compound, space group, case, theory, remark, result
α-quartz silicon(IV) oxide, P3221, "S_{O}-v_{Si} pair, charge +1, spin 1/2, about C1 symmetry, nucleus: O with 1 S at 1.57 Å and 1 Si at 1.66 Å, 1.57 Å from the atom with the most spin", HSE06, this charge is never the stable one, ¹⁷O A-tensor eigenvalue of smallest magnitude 9.58 MHz; intermediate-magnitude principal value of the ¹⁷O hyperfine tensor 10.4 MHz; largest-magnitude principal value of the ¹⁷O hyperfine tensor -22.9 MHz; core-polarization contribution to the ¹⁷O isotropic hyperfine coupling constant 7.76 MHz
aqueous [CdBr(H2O)5]⁺, -, "distorted octahedral, singlet", B3LYP-D4/C-PCM with no outer waters, -, max. harmonic vib. freq. 3831 cm⁻¹
organosilicate glass (SiCOH) with CH2 as a quarter of its bridges (modelled as Si32C16O48H32), -, "reaction Si-C + H2S → Si-SH + H-C of one molecule with one Si-C bond, at one 1.84 Å bond picked as typical, with the attacked Si bonded to 3 O and 1 C, and the leaving C to 2 H and 2 Si at angles of 110°, 110° and 110° to the bond", r2SCAN+rVV10, the glass is a bond-switching model, zero-point shift in the energy of the molecular precursor state at the bond (free gas and empty glass as reference) 0.03 eV; zero-point energy correction to the reaction energy (relative to the free gas and the empty glass) 0.14 eV
baddeleyite (zirconium(IV) oxide), -, "Ga_{Zr}-N_{O} pair, charge +1, spin 1/2, on the O site with 3 Zr at a mean 2.09 Å, about C1 symmetry, nucleus: Zr with 7 O at 2.02 to 2.37 Å, 3.29 Å from the atom with the most spin", r2SCAN on HSE06 geometries, this charge is never the stable one; the isotropic part lacks core polarization; in a test radical the isotropic part was over 25% off the all-electron value, anisotropic component (A∥ − A_iso)/2 of the ⁹¹Zr hyperfine tensor -2.00 MHz
the reaction Al(EtCp)(CH3)* → Al(EtCp)* + CH3* on Al-terminated NiAl(100), -, -, r2SCAN+rVV10//rev-vdW-DF2, "the same calculation in rev-vdW-DF2 missed its lab check; an adsorbate's ring lies on the surface, and has nearly left its metal", "intrinsic activation energy of the surface step, from the adsorbed reactant 0.50 eV"
β-Si3N4(0001) surface with 6.0 NH2 and 6.0 NH groups per nm², -, "C atom (in C5H4F3O2, which has no bond to the surface; bonded to H and 2 C) of reacted trifluoroacetylacetone (enol) (split into C5H4F3O2 (with no bond to the surface) and H (on N)), coverage 0.67 per nm²", r2SCAN+rVV10, other products may be lower, bond length d(C-H) 1.08 angstrom; shortest C–C bond 1.40 angstrom; maximum bond distance r_max(C–C) 1.42 angstrom; height relative to the topmost heavy atom of the surface before adsorption 3.3 angstrom
"hydroxylated β-Ga2O3(010) surface (5.8 terminal OH nm⁻², 5.8 bridging OH nm⁻²)", -, "reaction O-H* + SnCl4 → O-SnCl3* + HCl (first ligand exchange), 1.37 nm² cell", ωB97M-V//r2SCAN+rVV10, r2SCAN+rVV10 missed its lab check on barriers, activation barrier from the adsorbed state 1.38 eV; TS energy vs. separated reactants -0.43 eV; reverse barrier from the adsorbed products 0.14 eV
"hydroxylated rutile SnO2(110), with 4.7 terminal OH and 4.7 bridging OH per nm²", -, "reaction O-H* + TiCl4 → O-TiCl3* + HCl (first ligand exchange), 1.29 nm² cell", rev-vdW-DF2//r2SCAN+rVV10, r2SCAN+rVV10 missed its lab check on barriers; sensitive to the slab's thickness; the saddle may be that of another motion, "reaction barrier starting from an intermediate, E_act 0.75 eV; TS energy vs. separated reactants -0.16 eV; ΔE‡_rev (referenced to an intermediate) 0.50 eV"
a 5-atom Sb cluster on monolayer 1T-PtSe2, -, lowest heaped or upright form, r2SCAN+rVV10, -, "min. d(Sb–Sb), intracluster 2.83 angstrom; shortest distance to a surface Se atom 2.76 angstrom; Bader net charge on the supported cluster (positive = electron-deficient) 0.40 e; Hirshfeld-partitioned net spin moment on the supported cluster 0.3 Bohr magnetons; binding energy of the cluster to the surface, relative to the free cluster in the same frozen geometry (positive if bound) 1.07 eV"
the reactant complex of the gas-phase oxidative addition Rh(acac) + HF → RhH(acac)F, -, triplet; acac: acetylacetonate, ωB97X-D3(BJ), -, Hirshfeld partial charge summed over the first reactant's atoms 0.05 e; net unpaired spin population on the atoms from the first reactant 1.99
hydroxyl-covered (0001) face of alpha-Al2O3 with 15.3 bridged OH groups/nm², -, "band of the bend of OH bonded to two Al (the 3rd highest in wavenumber of 3 such; one mode per cell) at the reacting site after the step O-SiMe3* + Al2Me6 → O-Al2Me5* + SiMe4 (earlier: SiMe3(NMe2) binds at O-H and loses NMe2 as HNMe2), 1.4 nm² cell", rev-vdW-DF2, "such values missed their lab check in r2SCAN+rVV10; the product may have lower forms; less sure, as it couples to atoms that were held", band position (harmonic approximation) 792 cm⁻¹
amorphous In-Zn oxide (In:Zn = 1:5), -, "O atom (bonded to 1 In and 3 Zn; 3.55 Å from the defect) at an O vacancy holding one H (charge +1; as H on metal; the missing O was bonded to 2 In and 1 Zn; nearest metals Zn at 2.0 Å, In at 2.1 Å, In at 2.5 Å, Zn at 2.8 Å and Zn at 3.2 Å)", HSE06 on r2SCAN geometries, such values missed their lab check; a learned potential made the glass, ¹⁷O C_Q 1.16 MHz